ZnZr₂Ti [P4/mmm, No. 123]; DFT (LDA) (remark: doubtful: it relaxed to a cell whose proportions differ from the given one's by over 8%); enthalpy of formation: -0.1 eV/atom